r2SCAN on r2SCAN+rVV10 geometries run on α-quartz SiO2(10-10) with 7.6 vicinal silanols per nm², surface O atom (bonded to H and Si, and to B of the adsorbate; donating an H bond to O; 0.1 Å below the adsorbate-free surface's top heavy atom) beside intact adsorbed BCl3, coverage 0.76 per nm² finished: Bader charge of O (ground state) = -1.57 e, Bader charge of O (with the core hole, counting its charge) = -0.93 e
r²SCAN run on cubic GaAs [#216], Mn on Ga's site at the As core of the perfect 60° dislocation, Burgers vector 1/2⟨110⟩, line along ⟨110⟩, glide plane (111), core structure: glide set, with a 5/7 ring and a single period, one defect per 16.0 Å of line (remark: this method missed its lab check in Si; includes the potential of a charged line, which depends on the cell) finished: binding energy to the dislocation (positive if they attract, Fermi level 0.16 eV above the valence band) = 0.71 eV, binding energy to the dislocation (positive if they attract, Fermi level 0.72 eV above the valence band) = 0.55 eV
RPBE//r2SCAN+rVV10 run on GaN(0001):Cl (3 Cl per 4 top Ga), reaction Ga(acnac)* + Cl* + Hacnac(g) → Ga(acnac)2* + HCl(g) (acnac = 4-iminopent-2-en-2-olate) at a top Ga atom (originally bonded to 3 N and 2 Cl), 1.05 nm² cell (remark: not checked against measurements; a state is an ion pair, not a neutral adsorbed molecule; a state may be metastable; crowded by its periodic images; the polar slab has an unscreened field) finished: reaction energy of the ligand's uptake = 1.64 eV
r2SCAN+rVV10 run on Si0.5Ge0.5(100)-(2×1), with one F on each dimer atom, etch step (*Ge)(*Si)(*SiF)GeF + H(g) → (*Ge)(*SiF)GeHF + *Si• (H• breaking the Ge-Si back bond, from the Ge side), at a site with one Ge that starts bonded to F at 1.75, Si at 2.40, Si at 2.47 and Ge at 2.44 Å, whose 2.40 Å bond breaks, 1.22 nm² cell (remark: not checked against measurements; one random arrangement of the alloy) finished: reaction energy (from the separated reactants to the product) = -1.05 eV, reaction energy (from the separated reactants to the product, at the best site found) = -1.19 eV
r2SCAN+rVV10 run on β-Mo2N (001), clean surface, etch step *Mo + *NH2 + HF(g) → *Mo-F + NH3(g) (HF turning NH2 into NH3; once the site has reacted with 2 HF), 1.44 nm² cell (remark: not checked against measurements; a barrierless path may exist; a higher saddle may lie on the way; r2SCAN+rVV10's magnetism here may be an artefact; the surface is metastable, as it has a lower form) finished: activation barrier (from the adsorbed state) = 0.46 eV, transition-state energy (relative to the separated reactants) = -0.50 eV, reverse barrier (from the adsorbed products) = 1.09 eV
r2SCAN+rVV10//rev-vdW-DF2 run on CH2CCHCHCHCCH* on Rh(100) (remark: the same calculation in rev-vdW-DF2 missed its lab check) finished: adsorption energy (negative if bound) = -7.34 eV, formation energy (against CH4(g) and H2(g)) = 5.59 eV
HISS run on beta-Si3N4, (C_Si–Al_Si) defect complex, net spin 1 μB at charge -2 and 0 μB at charge -3 (remark: the pair isn't bound at some charges; such values missed their lab check) finished: relaxation energy (charge -2, from the geometry of charge -3) = 2.08 eV, Huang Rhys factor (charge -2, from the geometry of charge -3) = 39, effective phonon energy (charge -2, along the -2/-3 configuration coordinate) = 51 meV, relaxation energy (charge -3, from the geometry of charge -2) = 1.97 eV, Huang Rhys factor (charge -3, from the geometry of charge -2) = 22, effective phonon energy (charge -3, along the -2/-3 configuration coordinate) = 85 meV
DD-r2SCAN run on sapphire (Al2O3), (H_i–Si_Al) defect complex, net spin 1 μB at charge -1 and 0 μB at charge -2, in a metastable form at charge -1 (remark: it has rearranged away from the named sites) finished: mass-weighted displacement ΔQ between the charge states (-1/-2) = 2.19 amu^½ Å, largest displacement of an atom between the charge states (-1/-2) = 0.30 Å